DFT results

Compound & Symmetry & Functional & Result \\
\hline
MgTe & R3m & r2SCAN+rVV10 and r2SCAN & stiffness matrix element C11 57.4 GPa; stiffness matrix element C12 31.9 GPa; stiffness matrix element C13 26.5 GPa; stiffness matrix element C33 62.8 GPa; stiffness matrix element C44 11.1 GPa; stiffness matrix element C14 1.7 GPa \\
selenium disulfide (SeS2) & C2, no. 5 & r2SCAN+rVV10 and r2SCAN & stiffness matrix element C11 26.6 GPa; stiffness matrix element C12 3.5 GPa; stiffness matrix element C13 25.6 GPa; stiffness matrix element C22 18.2 GPa; stiffness matrix element C23 10.1 GPa; stiffness matrix element C33 63.4 GPa \\